Computed values

Crystal	Space group	Method	C44 [GPa]	Poisson's ratio ν<sub>H</sub> in the Hill approximation	Longitudinal acoustic velocity (polycrystalline average) [km s⁻¹]	Polycrystalline transverse sound velocity [km s⁻¹]	Debye temperature Θ<sub>D</sub> from the average sound velocity [K]
ScMn2Al4	I4/mmm	MACE-MPA-0 (machine-learned potential)	57.77	0.202	6.614	4.040	537.5